{"formula": "uncovered (111) face of copper", "case": "O atom (bonded to C and Hf, and to Cu of the surface; one of 2 alike) of intact adsorbed Hf(OtBu)4, surface concentration Γ = 0.67 nm⁻²", "xc": "PBEsol ΔSCF on r2SCAN+rVV10 geometries", "remark": "not checked against measurements", "core-level O 1s binding-energy shift (relative to O bonded to C and Hf in gaseous Hf(OtBu)4, after adding the adsorbate-free surface's work function) [eV]": -0.63}
{"formula": "hexagonal La2O3(0001) hydroxylated to 10.0 OH groups/nm²", "case": "surface O atom (bonded to 3 La, and to W of the adsorbate; 0.7 Å below the adsorbate-free surface's top heavy atom) beside the adsorbed product of the step O-H* + WF6 → O-WF5* + HF, surface concentration Γ = 0.83 nm⁻²", "xc": "HSE06 ΔSCF on r2SCAN+rVV10 geometries", "remark": "its lab check passed, but had no case like this; one of several forms of this termination; the surface is metastable, as it has a lower form; the substrate's O line converged slowly; the product may have lower forms; a little less sure, as it converged slowly", "O 1s binding energy shift relative to the substrate peak [eV]": 1.98}
{"formula": "all-amorphous ZrO2-on-Al2O3 stack", "case": "O atom (bonded to 1 Al at 1.96 Å and 2 Zr at 1.99 to 2.13 Å; 2.3 Å from the defect's centre; 0.9 Å into the amorphous ZrO2 from the interface) at an O vacancy (charge 0; 1.1 Å into the amorphous Al2O3 from the interface) in a stack", "xc": "HSE06 ΔSCF", "remark": "atoms' shifts narrowly missed their lab check; one small model of the interface", "O 1s XPS peak shift toward higher binding energy from the average position inside the amorphous ZrO2 before the defect is introduced [eV]": -0.22}
{"formula": "HfO2/SiO2/Si(001)", "case": "O atom (bonded to 2 Si at 1.60 to 1.63 Å with an angle of 136°; 4.9 Å from the defect's centre; 1.7 Å into the amorphous SiO2 from the SiO2/HfO2 interface nearest the channel's upper face) at an O vacancy (charge 0; 0.1 Å into the amorphous HfO2 from the SiO2/HfO2 interface nearest the channel's upper face) in a stack", "xc": "r2SCAN ΔSCF on HSE06 geometries", "remark": "atoms' shifts narrowly missed their lab check; one small model of the interface; includes a wider rearrangement of the stack; atoms move off their sites", "O 1s binding energy shift with respect to the average peak position within the amorphous SiO2 on top of the channel without the defect [eV]": -0.11}
{"formula": "SiO2/relaxed Si0.75Ge0.25(001)", "case": "O atom (bonded to 2 Si at 1.63 to 1.67 Å with an angle of 116°; 3.1 Å from the defect's centre; 0.4 Å into the amorphous SiO2 from the interface) at a Ge dangling bond (backed by two Si and one Ge) (charge +1; 1.8 Å into the Si0.75Ge0.25 from the interface) in a stack", "xc": "HSE06 ΔSCF", "remark": "atoms' shifts narrowly missed their lab check; one small model of the interface; the alloy is an ordered stand-in", "defect-induced shift in the O 1s binding energy of the same atom [eV]": 0.52}
{"formula": "amorphous In-Zn mixed oxide with a molar In-to-Zn ratio of 1:5", "case": "O atom (of a hydroxyl; neighbours Zn at 1.93 Å (which has 4 O), Zn at 1.93 Å (4 O); H at 1.022 Å; 1.02 Å from the defect) at interstitial H (charge -1; as a hydroxyl; nearest metals Zn at 2.4 Å, Zn at 2.6 Å, Zn at 2.7 Å, Zn at 2.9 Å and Zn at 3.0 Å)", "xc": "LAK ΔSCF on r2SCAN geometries", "remark": "a learned potential made the glass; it may ionize in a larger cell; metals trap two of the electrons, and in HSE06 such forms are almost never as stable as charge +1; without the cell's charged background, about 0.2 eV higher per unit of positive charge", "ΔBE(O 1s) relative to the O mean in the defect-free film [eV]": 0.45}
{"formula": "In-Ga-Zn oxide (amorphous, 5:1:3 metal atomic ratio)", "case": "O atom (neighbours Ga at 1.89 Å (which has 4 O), Zn at 1.92 Å (4 O), Zn at 2.04 Å (4 O); 3.27 Å from the defect) at interstitial H (charge -1; as H on metal; nearest metals In at 1.8 Å, In at 1.9 Å, Zn at 2.7 Å, Zn at 3.4 Å and In at 3.4 Å)", "xc": "LAK ΔSCF on r2SCAN geometries", "remark": "not checked against measurements; a learned potential made the glass; usually not the lowest form at this charge; includes a lasting rearrangement of the glass; without the cell's charged background, about 0.2 eV higher per unit of positive charge", "ΔBE(O 1s) relative to the O mean in the defect-free film [eV]": 0.15}
{"formula": "(001)Si/SiO2 structure", "case": "O atom (bonded to 2 Si at 1.62 to 1.65 Å with an angle of 129°; 1.5 Å from the defect's centre; 1.9 Å into the amorphous SiO2 from the interface) at a regular Si-Si bond with added 2 H (charge 0; 1.2 Å into the amorphous SiO2 from the interface) in a stack", "xc": "HSE06 ΔSCF", "remark": "atoms' shifts narrowly missed their lab check; one small model of the interface", "defect-induced shift in the O 1s binding energy of the same atom [eV]": 0.01}